Computed values

At the r2SCAN0 level, ordered In0.5Al0.5Se (No. 2) shows an average volume per atom of 28.2 Å³ per atom.

According to HSE06, Cu2 Ga6 La1 Y1 (No. 38) has an E_f of -0.58 eV atom⁻¹.

According to r2SCAN, Cu1 Hf1 In1 (No. 194) has an average volume per atom of 18.1 Å³ per atom.

According to DD-RSH-CAM, Na2AgNbO4 (I-42m) has a computed band-gap energy of 5.38 eV.